{"compound": "cubic RbBH4", "space_group": "F-43m", "method": "PBE+D3", "V/N [Å^3/atom]": 14}